r²SCAN predicts that Pd8CuAu3 [P1, no. 1] has a total magnetic moment per atom of 0.12 μB per atom.
r²SCAN predicts that Ba8Ag [I4/mmm, no. 139] has a total magnetic moment per atom of 0.00 μB per atom.
r²SCAN predicts that ZnRu2O6 [P42/mnm, no. 136] has a total magnetic moment per atom of 0.00 μB per atom.
r²SCAN predicts that La4VOSe6 [P63mc, no. 186] has a total magnetic moment per atom of 0.00 μB per atom.
r²SCAN gives Sr12MgZn6 [Im-3, no. 204] a total magnetic moment per atom of 0.05 μB per atom.
r2SCAN+rVV10 gives Cs2Np2PuTe6 [C2/m] a total magnetic moment per atom of 1.09 μB per atom.
r²SCAN predicts that Mn6Ge2CN [P-4m2] has a total magnetic moment per atom of 0.00 μB per atom.
r²SCAN gives AgZrTeO6 [C2/c, no. 15] a total magnetic moment per atom of 0.00 μB per atom.
r2SCAN+U gives Ba2Co(AsO4)2 [P-1] a total magnetic moment per atom of 0.00 μB per atom.
r²SCAN predicts that Zr4Co2In3Sn2 [P2/m, no. 10] has a total magnetic moment per atom of 0.00 μB per atom.
r2SCAN+rVV10 predicts that Ba2Cu [Pnma] has a total magnetic moment per atom of 0.00 μB per atom.
r²SCAN gives Sc6IrAl3 [P21/m, no. 11] a total magnetic moment per atom of 0.00 μB per atom.
r²SCAN gives EuPdAl4Si2 [P4/mmm, no. 123] a total magnetic moment per atom of 0.87 μB per atom.
r2SCAN+U predicts that Sr2LaMoO6 [P21/c, no. 14] has a total magnetic moment per atom of 0.00 μB per atom.
r2SCAN+U gives rhodochrosite (MnCO3) [R-3c, no. 167] a total magnetic moment per atom of 0.00 μB per atom.
r2SCAN+U predicts that Sr2NiTeO6 [P21/c, no. 14] has a total magnetic moment per atom of 0.00 μB per atom.